Calculated properties

crystal  case  theory  remark  stable charge across the gap of Si0.75Ge0.25 [e]
Si dangling bond (backed by two Ge and one Si) with added Br near the interface of HfO2/SiO2 on Si0.75Ge0.25(001) strained to Si  depth 0.6 Å in Si<sub>0.75</sub>Ge<sub>0.25</sub>, interface 4 = lower (001) Si<sub>0.75</sub>Ge<sub>0.25</sub> face meeting SiO<sub>2</sub>  HSE06  one site in one model; shallow levels aren't counted; a lower structure may be missing  0.00
near-interface V_O, SiO<sub>2</sub> on Si-strained Si<sub>0.75</sub>Ge<sub>0.25</sub>(110)  0.6 Å deep in the a-SiO<sub>2</sub> layer measured from interface 2, bonded to 2 Si  HSE06  one site in one model; shallow levels aren't counted  0.00